Computed values

SnMgSb in Cm by r²SCAN+rVV10 => computed electronic band gap E$_{g}$ with SOC included 0.00 eV
Pt$_{2}$Pd$_{3}$Fe$_{2}$ in C2/m by DFT-r2SCAN => m(Fe) 3.47 μB, m(Pt) 0.44 μB
Li2MnSnS4 in Pna21 by DFT-r2SCAN => hole effective mass along the b axis 1.1 m0, m$_{h}$* (∥ c) 3.1 m0
Bi$_{2}$PtNiSc$_{2}$ in Pm by DFT-r2SCAN => average Sc Bader charge 1.58 e, average Ni Bader charge -0.85 e, average Pt Bader charge -1.58 e, average Bi Bader charge -0.36 e
GdInO3 in Pnma by DFT-r2SCAN => maximum local spin magnetic moment μ$_{spin}$ within a sphere 6.85 μB, relative energy of the lowest-lying non-altermagnetic spin structure (lowest altermagnet taken as zero) -0.3 meV per magnetic atom
sodium niobate in Pnma by r²SCAN shifted to the HSE06 gap => lowest photon energy with direct absorption coefficient α$_{dir}$ ≥ 1 μm⁻¹ 3.75 eV, computed energy difference ΔE (absorption onset minus band gap) 0.32 eV, lowest photon energy with direct absorption coefficient α$_{dir}$ ≥ 10 μm⁻¹ 4.00 eV, α$_{direct}$ at λ = 589 nm 0.00 per μm, limiting efficiency of a 0.5-micrometre-thick solar cell based on the direct absorption spectrum 0.5 %
Ta$_{3}$YO$_{9}$ in P1 by DFT-r2SCAN => average Y Bader charge 2.27 e, average Ta Bader charge 3.07 e, average O Bader charge -1.27 e
VMnNaSe$_{3}$ in P2$_{1}$/m by DFT-HSE06 => computed smallest direct gap 0.36 eV